First-principles data

| Crystal | Symmetry | System | Method | Remark | Mean atomic volume [A^3/atom] |
|---|---|---|---|---|---|
| Co0.492Al0.508 | Fm-3m, cubic | random substitutional alloy | r2SCAN | The cell didn't keep the structure that is given, since it was strained by 26%, so its values are those of a distorted form | 12 |
| CaTlSeBr | R3m, rhombohedral | - | r2SCAN+rVV10 | - | 31 |